Computed values

gaseous RhCp(NMe3), name: (cyclopentadienyl)(trimethylamine)rhodium | B2GP-PLYP-D3(BJ)//ωB97X-D3(BJ) (remark: not checked against measurements) | vertical ionization potential 5.68 eV | ionization energy (adiabatic) 5.35 eV
gaseous TiCl2I, name: dichloroiodotitanium | B2GP-PLYP-D3(BJ)//ωB97X-D3(BJ) | vertical ionization potential 8.46 eV
gaseous tBuCl, name: tert-butyl chloride | B2GP-PLYP-D3(BJ)//ωB97X-D3(BJ) | vertical ionization potential 10.64 eV
gaseous GeMe3(OH), name: hydroxytrimethylgermane | r2SCAN-D4//ωB97X-D3(BJ) (remark: not checked against measurements) | vertical ionization potential 9.43 eV | ionization energy (adiabatic) 8.87 eV
gaseous Cr(OH), name: hydroxochromium | PBE0-D3(BJ)//ωB97X-D3(BJ) (remark: not checked against measurements) | vertical ionization potential 7.76 eV | ionization energy (adiabatic) 7.66 eV | vertical electron affinity (VEA) 0.54 eV | adiabatic electron affinity (AEA) 0.57 eV | vertical photodetachment energy of the anion 0.60 eV
gaseous SiCl2(OSiH3), name: dichloro(siloxo)silicon | ωB97M-V//ωB97X-D3(BJ) (remark: not checked against measurements) | vertical ionization potential 8.72 eV | ionization energy (adiabatic) 7.17 eV | vertical electron affinity (VEA) 1.64 eV | adiabatic electron affinity (AEA) 2.80 eV | vertical photodetachment energy of the anion 3.75 eV
gaseous pyrazine | ωB97M-V//ωB97X-D3(BJ) | vertical ionization potential 9.86 eV | ionization energy (adiabatic) 9.35 eV
gaseous NHBr, name: bromohydridonitrogen | r2SCAN-D4//ωB97X-D3(BJ) (remark: not checked against measurements) | vertical ionization potential 10.40 eV | vertical electron affinity (VEA) 1.04 eV | adiabatic electron affinity EA_ad (anion fragments into a weakly bound complex) 1.51 eV | VDE (anion optimizes to a loose complex of fragments) 3.78 eV